Calculated properties

Task: estimate the r2SCAN meta-GGA result for the (103) surface plane of NdFe2Ge2 (space group I4/mmm).
Answer: specific surface energy 1.2 J/m²

Q: What does r2SCAN+rVV10 give for the (33-1) surface plane of Mg2CdTe3 (space group Cc)?
A: The specific surface energy is 0.4 J/m².

Task: estimate the r2SCAN meta-GGA result for the (101) surface plane of CaLaMgTaO6 (space group Pc).
Answer: specific surface energy 1.5 J/m²

Q: What does r2SCAN meta-GGA give for the (110) surface plane of Ba2OBr2 (space group Ibam)?
A: The specific surface energy is 0.3 J/m².

Q: What does r2SCAN meta-GGA give for the (310) surface of Fe4Pt (space group I4/m)?
A: The specific surface energy is 2.3 J/m².

Task: estimate the r2SCAN meta-GGA result for the (01-12) surface plane of NaSr3SbO6 (space group R-3c).
Answer: specific surface energy 1.1 J/m²

Task: estimate the r2SCAN meta-GGA result for the (111) surface plane of TaGe (space group P2_13).
Answer: specific surface energy 2.1 J/m²

Task: estimate the r2SCAN meta-GGA result for the (100) surface plane of MnIrO4 (space group I4_1md).
Answer: specific surface energy 1.4 J/m²

Task: estimate the r2SCAN meta-GGA result for the (112) surface plane of MnAu (space group P4/mmm).
Answer: specific surface energy 1.3 J/m²

Task: estimate the r2SCAN meta-GGA result for the (10-13) surface plane of CaAuSb (space group P6_3mc).
Answer: specific surface energy 0.7 J/m²

Task: estimate the r2SCAN meta-GGA result for the (001) surface plane of ordered Hf0.2Zr0.8N (space group I4/m).
Answer: specific surface energy 1.6 J/m²

Q: What does r2SCAN meta-GGA give for the (01-13) surface plane of Li2BaTe2 (space group P-3m1)?
A: The specific surface energy is 0.3 J/m².

Q: What does r2SCAN meta-GGA give for the (110) surface plane of Ni2RhP (space group I-4)?
A: The specific surface energy is 1.6 J/m².

Q: What does r2SCAN meta-GGA give for the (132) surface plane of LaZrTa3O11 (space group C2)?
A: The specific surface energy is 1.2 J/m².

Task: estimate the r2SCAN meta-GGA result for the (311) surface plane of Y2MgSe4 spinel.
Answer: specific surface energy 0.7 J/m²

Task: estimate the r2SCAN meta-GGA result for the (20-23) surface plane of YPt2B (space group P6_222).
Answer: specific surface energy 2.0 J/m²

Q: What does r2SCAN+rVV10 give for the (310) surface plane of HgCd2Se2S (space group Cmc2_1)?
A: The specific surface energy is 0.4 J/m².

Task: estimate the r2SCAN meta-GGA result for the (121) surface plane of FeIr4 (space group I4/m).
Answer: specific surface energy 2.4 J/m²

Task: estimate the r2SCAN+rVV10 result for the (113) surface plane of Fe3Ir8 (space group C2/m).
Answer: specific surface energy 2.7 J/m²

Task: estimate the r2SCAN meta-GGA result for the (001) surface of Mn3CuAl4 (space group Pmmm).
Answer: specific surface energy 1.7 J/m²

Q: What does r2SCAN+rVV10 give for the (11-1) surface of (HI)(I2) (space group P-1)?
A: The specific surface energy is 0.1 J/m².

Q: What does r2SCAN+rVV10 give for the (012) surface of C16H12N2ClF (space group P-1)?
A: The specific surface energy is 0.2 J/m².

Q: What does r2SCAN+rVV10 give for the (310) surface of Sc4C3 (space group I-43d) (remark: may be polar)?
A: The specific surface energy is 2.2 J/m².

Task: estimate the r2SCAN meta-GGA result for the (11-26) surface plane of Cu3ScSe3 (space group R-3).
Answer: specific surface energy 0.4 J/m²